Task: estimate the r²SCAN+rVV10 with HSE06 band edges result for a TlErS2(0001)/GaAs(111)A junction, lattice match 2 (remark: 4f levels left out).
Answer: valence band offset ΔEv (positive if lower in GaAs) 0.148 eV and conduction band offset ΔEc (positive if lower in GaAs) 0.654 eV

Q: What does r²SCAN+rVV10 with HSE06 band edges give for Fm-3m Li2O(111) on Fd-3m Ge(100)?
A: The valence band offset ΔEv (positive if lower in Ge) is -2.61 eV and the conduction band offset ΔEc (positive if lower in Ge) is 3.39 eV.

Q: What does r²SCAN+rVV10 with HSE06 band edges give for a ZnSe(111)B/trigonal La2O3(0001) junction, lattice match 2?
A: The valence band offset ΔEv (positive if lower in La2O3) is 0.988 eV and the conduction band offset ΔEc (positive if lower in La2O3) is -1.94 eV.

Q: What does r²SCAN+rVV10 with HSE06 band edges give for a Rb2HgO2(101)/Cu3AsS4(010) junction?
A: The valence band offset ΔEv (positive if lower in Cu3AsS4) is -0.0128 eV and the conduction band offset ΔEc (positive if lower in Cu3AsS4) is 2.41 eV.

Task: estimate the r²SCAN+rVV10 with HSE06 band edges result for a Sr2Ge(010)/rhombohedral Al2O3(0001) junction, lattice match 2.
Answer: valence band offset ΔEv (positive if lower in Al2O3) 6.13 eV and conduction band offset ΔEc (positive if lower in Al2O3) -1.28 eV

Task: estimate the r²SCAN+rVV10 with HSE06 band edges result for a CaZn2P2(10-11)/MoO3(100) junction.
Answer: valence band offset ΔEv (positive if lower in MoO3) 2.92 eV and conduction band offset ΔEc (positive if lower in MoO3) 1.21 eV

Q: What does r²SCAN+rVV10 with HSE06 band edges give for a SrBr2(001)/cubic ZnS(100) junction?
A: The valence band offset ΔEv (positive if lower in ZnS) is -0.900 eV and the conduction band offset ΔEc (positive if lower in ZnS) is 1.20 eV.

Task: estimate the r²SCAN+rVV10 with HSE06 band edges result for a MgPSe3(0001)/MnO2(110) junction.
Answer: valence band offset ΔEv (positive if lower in MnO2) 0.900 eV and conduction band offset ΔEc (positive if lower in MnO2) 2.13 eV

Q: What does r²SCAN+rVV10 with HSE06 band edges give for a ScPO4(100)/MoSe2(0001) junction?
A: The valence band offset ΔEv (positive if lower in MoSe2) is -3.62 eV and the conduction band offset ΔEc (positive if lower in MoSe2) is 1.69 eV.

Task: estimate the r²SCAN+rVV10 with HSE06 band edges result for a LaOBr(001)/CaS(100) junction.
Answer: valence band offset ΔEv (positive if lower in CaS) -2.02 eV and conduction band offset ΔEc (positive if lower in CaS) -0.391 eV

Q: What does r²SCAN+rVV10 with HSE06 band edges give for an InGaP2(001) [zincblende (100)]/PbClF(001) junction?
A: The valence band offset ΔEv (positive if lower in PbClF) is 2.71 eV and the conduction band offset ΔEc (positive if lower in PbClF) is 0.203 eV.

Q: What does r²SCAN+rVV10 with HSE06 band edges give for P4mm PbTiO3(100) on R3m InGaZnO4(11-20)?
A: The valence band offset ΔEv (positive if lower in InGaZnO4) is 0.839 eV and the conduction band offset ΔEc (positive if lower in InGaZnO4) is 0.710 eV.